Calculated properties

compound; space group; theory; result
OsTe2; Pa-3; DFT (r2SCAN); Os–Te nearest-neighbor distance 2.67 Å
Ta4CN3; Pm-3m; DFT (r2SCAN); "Ta–C nearest-neighbor distance 2.21 Å; Ta–N nearest-neighbor distance 2.21 Å"
YNi3Rh2; Cmmm; DFT (r2SCAN); "smallest nickel–nickel separation d_min 2.39 Å; Ni–Rh nearest-neighbor distance 2.48 Å; Y–Ni nearest-neighbor distance 2.91 Å"
Zr6TiNb; I4/mmm; DFT (r2SCAN); "Zr–Nb nearest-neighbor distance 2.96 Å; Zr–Ti nearest-neighbor distance 2.96 Å; smallest zirconium–zirconium separation d_min 3.16 Å"